First-principles data

Calculations on an N dangling bond (back-bonded to two Si) near the nitrided SiO$_{2}$/Si(110) interface (0.2 Å into the Si from interface 2) with HSE06 (remark: one site in one model; the defect moves or rebonds away from this site; this method failed its lab check) yield a trap energy E$_{T}$ − E$_{V}$ for the +1/0 transition, referenced to the Si valence band of 0.59 eV.